Calculations on CaNiGe (P4/nmm) with DFT-PBEsol (remark: without LO-TO splitting) yield a highest Γ-point phonon frequency of 234 cm-1.

Calculations on GaAl4N5 (R3m) (at 8 GPa) with DFT-PBEsol (remark: without LO-TO splitting) yield a highest Γ-point phonon frequency of 873 cm-1.